Simulation summary

crystal	symmetry	system	method	remark	result
SrAu2Al2	#139	-	WC	-	volume 21 Å³/atom
KTlS	#156	-	N12	-	bulk modulus 14 GPa
Zn8SeTe7	P-42m	-	r²SCAN	without LO-TO splitting	highest zone-center phonon frequency 206 cm-1
YAlWO6	#149	-	HSE06	-	calculated band gap 4.5 eV
Pb3Hg2Se2Te3	#160	-	PET-OMAD-S (machine-learned potential)	-	formation energy -0.3 eV/atom
Ba3HfSn2O9	#164	-	vdW-DF-cx	-	volume 14 Å³/atom
Cs2CaICl3	#71	-	r²SCAN	-	mean electron effective mass 0.46 m_e
Sn2HfSiO6	#146	(0001) biaxial strain, ε = -2%	sX-LDA	-	calculated smallest direct gap 3.746 eV; energy relative to the unstrained cell 11.43 meV/atom; mean in-plane stress, positive in tension -6.187 GPa